An O atom (bonded to 2 In and 1 Zn at 1.87 to 2.10 Å) in low-density non-crystalline InGaZnO$_{4}$ (mass density 4.75 g/cm³) (defect-free, quenched sample 7) was studied in r2SCAN with semicore states (remark: such values missed their lab check; a learned potential made the glass), where its ¹⁷O QCC (C_Q) equals 4.70 MHz.